Computed values

Formula & System & Method & Remark & Zn 2p core-level shift (CLS) from the mean Zn binding energy in the pristine film [eV] \\
\hline
InGaZnO4 (amorphous) & Zn atom (with a share of the trapped electrons; neighbours O at 2.02, 2.04 and 2.08 Å; nearest metal In at 2.63 Å; 2.39 Å from the defect) at interstitial H (charge -1; as a hydroxyl; nearest metals Ga at 2.2 Å, Zn at 2.4 Å, Ga at 2.4 Å, In at 2.9 Å and Ga at 3.0 Å) & r²SCAN ΔSCF & not checked against measurements; a learned potential made the glass; metals trap two of the electrons, and in HSE06 such forms are almost never as stable as charge +1; includes a lasting rearrangement of the glass; without the cell's charged background, about 0.2 eV higher per unit of positive charge & 0.27 \\